DFT results

ωB97M-V/SMD//B3LYP-D4 predicts that the second transition state in the aqueous cleavage of the Si-N bond of SiCl(OH)2-NHSiH3 (a cluster model of nitride with leftover Cl) by HF (3 further explicit waters, etchant at 1 mol/L, associative path; at this point: H transfer) has a Si-N WBO (bond to leaving group) of 0.63, an IAO charge on the central Si atom of 1.82 e and an IAO charge on the leaving N of -1.08 e.

ωB97M-V/SMD//B3LYP-D4 predicts that the fourth transition state in the aqueous cleavage of the Si-N bond of Si(NHSiH3)(NH2)2-NHSiH3 (a cluster model of silicon nitride) by water (3 further explicit waters, in pure water, associative path; at this point: Si-N breaks) has a Si-N WBO (bond to leaving group) of 0.21, an IAO charge on the central Si atom of 1.74 e and an IAO charge on the leaving N of -0.97 e.

ωB97M-V/SMD//B3LYP-D4 gives the first transition state in the aqueous cleavage of the Si-N bond of Si(NH2)3-NHSiH3 (a cluster model of silicon nitride) by F⁻ with NH4⁺ (3 further explicit waters, etchant at 1 mol/L, its parts already together, associative path; at this point: Si-F forms) a Si-N WBO (bond to leaving group) of 0.76, an IAO charge on the central Si atom of 1.74 e, an IAO charge on the leaving N of -1.19 e and a Si-F Wiberg bond order (forming bond) of 0.16.

ωB97M-V/SMD//B3LYP-D4 gives the first transition state for cleavage of the Si-N bond in the silicon nitride cluster model Si(NH₂)₃-NH₂ by aqueous H₂PO₄⁻ (3 further explicit waters, etchant at 1 mol/L, associative path; at this point: Si-O forms) a Si-N WBO (bond to leaving group) of 0.87, an IAO charge on the central Si atom of 1.73 e, an IAO charge on the leaving N of -1.03 e and a Si-O Wiberg bond order (forming bond) of 0.23.

ωB97M-V/SMD//B3LYP-D4 predicts that the second intermediate in the aqueous cleavage of the Si-N bond of Si(NH2)3-N(SiH3)2 (a cluster model of silicon nitride) by HF with acetic acid (3 further explicit waters, etchant at 1 mol/L, its parts already together, associative path; at this point: adduct) has a Si-N WBO (bond to leaving group) of 0.73, an IAO charge on the central Si atom of 1.77 e, an IAO charge on the leaving N of -1.33 e and a Si-F Wiberg bond order (new bond) of 0.48.

ωB97M-V/SMD//B3LYP-D4 predicts that the fifth intermediate in the aqueous cleavage of the Si-N bond of Si(NH2)3-N(SiH3)2 (a cluster model of silicon nitride) by HF with H3O⁺ (3 further explicit waters, etchant at 1 mol/L, its parts already together, associative path; at this point: adduct) has a Si-N WBO (bond to leaving group) of 0.43, an IAO charge on the central Si atom of 1.76 e and an IAO charge on the leaving N of -1.08 e.

ωB97M-V/SMD//B3LYP-D4 gives the first transition state for Si-N bond cleavage by F⁻ in the SiCN cluster model Si(OH)₃-NHSi(CH₃)₃ in water (3 further explicit waters, etchant at 1 mol/L, associative path; at this point: Si-F forms) a Si-N WBO (bond to leaving group) of 0.73, an IAO charge on the central Si atom of 1.85 e, an IAO charge on the leaving N of -1.16 e and a Si-F Wiberg bond order (forming bond) of 0.24.

ωB97M-V/SMD//B3LYP-D4 gives the second intermediate in the aqueous cleavage of the Si-N bond of SiF3-N(SiH3)2 (a cluster model of silicon nitride) by NH2OH (by its O) (3 further explicit waters, etchant at 1 mol/L, associative path; at this point: adduct) a Si-N WBO (bond to leaving group) of 0.43, an IAO charge on the central Si atom of 2.00 e, an IAO charge on the leaving N of -1.11 e and a Si-O Wiberg bond order (new bond) of 0.73.

ωB97M-V/SMD//B3LYP-D4 predicts that the third intermediate in the aqueous cleavage of the Si-N bond of SiF3-N(SiH3)2 (a cluster model of silicon nitride) by HF (3 further explicit waters, etchant at 1 mol/L, associative path; at this point: adduct) has a Si-N WBO (bond to leaving group) of 0.40, an IAO charge on the central Si atom of 1.98 e, an IAO charge on the leaving N of -1.09 e and a Si-O Wiberg bond order (new bond) of 0.43.

ωB97M-V/SMD//B3LYP-D4 gives the first intermediate in the aqueous cleavage of the Si-N bond of Si(OH)3-NH2 (a cluster model of silicon nitride) by acid hydrolysis with H3O⁺ (3 further explicit waters, etchant at 1 mol/L, associative path; at this point: adduct) a Si-N WBO (bond to leaving group) of 0.46, an IAO charge on the central Si atom of 1.88 e and an IAO charge on the leaving N of -0.77 e.

ωB97M-V/SMD//B3LYP-D4 gives the third transition state in the aqueous cleavage of the Si-N bond of Si(NHSiH3)2F-NHSiH3 (a cluster model of silicon nitride) by F⁻ with NH4⁺ (3 further explicit waters, etchant at 1 mol/L, its parts already together, associative path; at this point: Si-N breaks) a Si-N WBO (bond to leaving group) of 0.16, an IAO charge on the central Si atom of 1.90 e and an IAO charge on the leaving N of -1.00 e.

ωB97M-V/SMD//B3LYP-D4 predicts that the second intermediate in the aqueous cleavage of the Si-N bond of SiH(NH2)2-NHSiH3 (a cluster model of hydrogen-rich nitride or polysilazane) by water (3 further explicit waters, in pure water, associative path; at this point: adduct) has a Si-N WBO (bond to leaving group) of 0.43, an IAO charge on the central Si atom of 1.52 e, an IAO charge on the leaving N of -0.95 e and a Si-O Wiberg bond order (new bond) of 0.78.

ωB97M-V/SMD//B3LYP-D4 predicts that the fourth intermediate in the aqueous cleavage of the Si-N bond of Si(NHSiH3)(NH2)2-NHSiH3 (a cluster model of silicon nitride) by HF2⁻ (3 further explicit waters, etchant at 1 mol/L, associative path; at this point: adduct) has a Si-N WBO (bond to leaving group) of 0.75, an IAO charge on the central Si atom of 1.76 e, an IAO charge on the leaving N of -1.18 e and a Si-F Wiberg bond order (new bond) of 0.47.

ωB97M-V/SMD//B3LYP-D4 predicts that the first transition state in the aqueous cleavage of the Si-N bond of Si(NHSiH3)3-NH2 (a cluster model of silicon nitride) by HF2⁻ (3 further explicit waters, etchant at 1 mol/L, associative path; at this point: Si-F forms) has a Si-N WBO (bond to leaving group) of 0.56, an IAO charge on the central Si atom of 1.75 e, an IAO charge on the leaving N of -0.79 e and a Si-F Wiberg bond order (forming bond) of 0.13.

ωB97M-V/SMD//B3LYP-D4 predicts that the seventh intermediate in the aqueous cleavage of the Si-N bond of Si(OSiH3)(NH2)2-NHSiH3 (a cluster model of silicon oxynitride) by water (helped by H3PO4) (3 further explicit waters, etchant at 1 mol/L, associative path; at this point: adduct) has a Si-N WBO (bond to leaving group) of 0.44, an IAO charge on the central Si atom of 1.79 e and an IAO charge on the leaving N of -0.94 e.

ωB97M-V/SMD//B3LYP-D4 predicts that the first intermediate in the aqueous cleavage of the Si-N bond of SiF3-NHSiH3 (a cluster model of silicon nitride) by acid hydrolysis with H3O⁺ (3 further explicit waters, etchant at 1 mol/L, associative path; at this point: adduct) has a Si-N WBO (bond to leaving group) of 0.76, an IAO charge on the central Si atom of 1.99 e, an IAO charge on the leaving N of -1.18 e and a Si-O Wiberg bond order (new bond) of 0.38.